{"formula": "α-cristobalite SiO₂(101) slab bearing 4.9 single silanols (≡Si-OH) per square nanometer of surface", "case": "band of the antisymmetric Si-O stretch of O bonded to La and two Si (one mode per cell) at the reacting site after the step La-O-H* + Hf(NMe2)4 → La-O-Hf(NMe2)3* + HNMe2 (earlier: LaCp3 binds at O-H and loses Cp as CpH, then H2O replaces the grafted group's Cp with OH, releasing CpH (twice)), lateral cell size 1.6 nm²", "xc": "r²SCAN+rVV10", "remark": "other bonds also changed, which the equation doesn't show; the product may have lower forms", "mean bond distance of the stretching bonds [Å]": 1.634, "bond-parallel Cartesian force constant k∥ between the two bonded atoms [eV/Å²]": 23.0, "fraction of the band's vibrational character from the assigned motion [%]": 62}